Computed values

Formula	System	Method	Remark	Segregation energy from the same sort of site in bulk CoSi2 (negative if bound) (most stable site) [eV]
Al substituting for Co at the Σ5 (310)[001] symmetric tilt grain boundary in fluorite CoSi2	solute coverage 1.12 atoms/nm²	DFT-r2SCAN	not checked against measurements; a lower structure may exist	-2.25